DFT results

According to r²SCAN+SOC, the (100) surface of MgPd8 (I4/mmm) (16.5 Å film) has a density of states within about 0.2 eV of the Fermi level of 1.246 states/eV per atom.
At the MS1 level, a (100)-oriented surface of strontium ruthenium phosphide SrRuP (P4/nmm) (10.0-Å-thick slab) shows a density of states within about 0.2 eV of the Fermi level of 0.701 states/eV per atom.